DFT results

Task: estimate the DFT-r2SCAN result for Ga2AlBP4 [I-42m, tetragonal].
Answer: lattice parameter along the a axis 5.255 Å, lattice parameter c 10.35 Å, crystallographic density Dx 3.500 g cm⁻³, average nearest-neighbor distance 2.146 Å and mean interatomic distance between gallium and its 4 nearest neighbouring atoms 2.340 Å

Q: What does DFT-r2SCAN give for LiScSTe [P3m1]?
A: The lattice parameter along the a axis is 4.003 Å, the lattice parameter c is 6.910 Å, the crystallographic density Dx is 3.664 g cm⁻³, the average nearest-neighbor distance is 2.526 Å and the mean interatomic distance between scandium and its 3 nearest neighbouring atoms is 2.592 Å.

Q: What does DFT-HSE06 give for ordered Zn0.2Cd0.8S0.4Se0.6 [R3m, rhombohedral] ((0001) in-plane biaxial strain of +2%)?
A: The lattice parameter along the a axis is 4.281 Å, the lattice parameter c is 51.12 Å, the crystallographic density Dx is 5.010 g cm⁻³, the average nearest-neighbor distance is 2.562 Å, the shortest Cd nearest-neighbour distance is 2.545 Å and the largest Cd–ligand distance in the first coordination shell is 2.657 Å.

Q: What does DFT-r2SCAN give for B2 ScAl [Pm-3m]?
A: The lattice parameter along the a axis is 3.373 Å, the crystallographic density Dx is 3.114 g cm⁻³, the average nearest-neighbor distance is 2.921 Å and the mean interatomic distance between scandium and its 8 nearest neighbouring atoms is 2.921 Å.
In experiments on it, a = 3.45 Å (CsCl type, 298 K).

Task: estimate the DFT-PBEsol result for Zn3Y2Mn [P4/mmm, tetragonal].
Answer: lattice parameter along the a axis 3.321 Å, lattice parameter c 10.22 Å, crystallographic density Dx 6.321 g cm⁻³, average nearest-neighbor distance 2.805 Å and mean interatomic distance between zinc and its 12 nearest neighbouring atoms 3.006 Å

Q: What does DFT-r2SCAN give for Ag2Al7 [P-31m, trigonal]?
A: The lattice parameter along the a axis is 5.007 Å, the lattice parameter c is 6.749 Å, the crystallographic density Dx is 4.584 g cm⁻³ and the average nearest-neighbor distance is 2.782 Å.

Task: estimate the DFT-r2SCAN result for Y3GaSe2 [Immm, orthorhombic] ((001) in-plane biaxial strain of -2%).
Answer: lattice parameter along the a axis 3.934 Å, unit cell dimension b 5.703 Å, lattice parameter c 12.84 Å, crystallographic density Dx 5.697 g cm⁻³, average nearest-neighbor distance 2.852 Å and shortest Se nearest-neighbour distance 2.853 Å

Task: estimate the DFT-r2SCAN result for NbTi3C4 [Pmmm, orthorhombic].
Answer: lattice parameter along the a axis 3.094 Å, unit cell dimension b 4.365 Å, lattice parameter c 6.179 Å, crystallographic density Dx 5.662 g cm⁻³ and average nearest-neighbor distance 2.172 Å